AuC3K [P-3m1, No. 164] was studied in r2SCAN+rVV10, from the optical spectrum, where its intraband plasma frequency equals 4.19 eV.
GeSc [Cmcm, No. 63] was studied in r2SCAN, from the optical spectrum, where its intraband plasma frequency equals 3.97 eV.
CaCdMg [P4/nmm, No. 129] was studied in r2SCAN, from the optical spectrum, where its intraband plasma frequency equals 5.55 eV.
Within r2SCAN, from the optical spectrum, BCaNPd [P4/nmm, No. 129] is found to have an intraband plasma frequency of 1.61 eV.
Within r2SCAN, from the optical spectrum, MoPt [Pmma] is found to have an intraband plasma frequency of 5.22 eV.
AgAlGe [Ima2, No. 46] was studied in r2SCAN, from the optical spectrum, where its intraband plasma frequency equals 6.31 eV.
MgPdY [P-62m, No. 189] was studied in r2SCAN, from the optical spectrum, where its intraband plasma frequency equals 3.39 eV.
Within r2SCAN, from the optical spectrum, TiSBr [Pmmn] is found to have an intraband plasma frequency of 3.41 eV.
Within r2SCAN, from the optical spectrum, BaGe2 [P6/mmm, No. 191] is found to have an intraband plasma frequency of 4.22 eV.
Cu4PtZn2 [Immm, No. 71] (wavelength: 800, thickness: 10) was studied in PBEsol, from the optical spectrum, where its intraband plasma frequency equals 7.40 eV.
Heusler Cu2ZrAl [Fm-3m] was studied in r2SCAN, from the optical spectrum, where its intraband plasma frequency equals 5.47 eV.
Within r2SCAN, from the optical spectrum, B3Cr5 [I4/mcm, No. 140] is found to have an intraband plasma frequency of 4.58 eV.
HfSb [Cmcm, No. 63] was studied in r2SCAN, from the optical spectrum, where its intraband plasma frequency equals 2.28 eV.
SnTeTh2 [Fm-3m, No. 225] was studied in r2SCAN+rVV10, from the optical spectrum, where its intraband plasma frequency equals 3.49 eV.
Bi2Li5Pt [P-4m2, No. 115] (wavelength: 633, thickness: 10) was studied in r2SCAN, from the optical spectrum, where its intraband plasma frequency equals 3.77 eV.
Within r2SCAN, from the optical spectrum, HfTe3 [Cmcm, No. 63] is found to have an intraband plasma frequency of 5.11 eV.
Within PBE, from the optical spectrum, CaSn2Y2 [P4/mbm, No. 127] (wavelength: 300, thickness: 10) is found to have an intraband plasma frequency of 1.98 eV.
CaCu3Zn2 [Cccm] was studied in r2SCAN, from the optical spectrum, where its intraband plasma frequency equals 6.65 eV.
Ba2K2Pt [R-3m, No. 166] (wavelength: 633, thickness: 10) was studied in r2SCAN, from the optical spectrum, where its intraband plasma frequency equals 3.05 eV.
Within r2SCAN, from the optical spectrum, AcSTe3 [P4/nmm, No. 129] (wavelength: 633, thickness: 10) is found to have an intraband plasma frequency of 6.53 eV.
MgZn2-type BaNa2 was studied in r2SCAN, from the optical spectrum, where its intraband plasma frequency equals 2.24 eV.
Within r2SCAN, from the optical spectrum, BiCaI [P2_1/m, No. 11] (wavelength: 633, thickness: 10) is found to have an intraband plasma frequency of 1.75 eV.
BaMg5 [P6/mmm, No. 191] was studied in r2SCAN, from the optical spectrum, where its intraband plasma frequency equals 4.38 eV.
KThSe4 [Pmmm] was studied in r2SCAN+rVV10, from the optical spectrum, where its intraband plasma frequency equals 4.83 eV.
BCY [Cmcm, No. 63] was studied in r2SCAN+rVV10, from the optical spectrum, where its intraband plasma frequency equals 3.73 eV.
Sr2Zn3 [Immm] (wavelength: 555, thickness: 10) was studied in PBEsol, from the optical spectrum, where its intraband plasma frequency equals 3.82 eV.
BaBiPo3 [P4/nmm] was studied in r2SCAN, from the optical spectrum, where its intraband plasma frequency equals 5.64 eV.
Within r2SCAN, from the optical spectrum, BaIPb [P4/nmm, No. 129] is found to have an intraband plasma frequency of 4.62 eV.
CaMg [Pm-3m, No. 221] was studied in r2SCAN, from the optical spectrum, where its intraband plasma frequency equals 5.96 eV.
NaAuIn2 [Cmcm] was studied in r2SCAN, from the optical spectrum, where its intraband plasma frequency equals 4.90 eV.
In2Pd9Sn [P4/mmm, No. 123] was studied in r2SCAN, from the optical spectrum, where its intraband plasma frequency equals 4.37 eV.
Br2FTa [C2/m, No. 12] was studied in r2SCAN, from the optical spectrum, where its intraband plasma frequency equals 1.69 eV.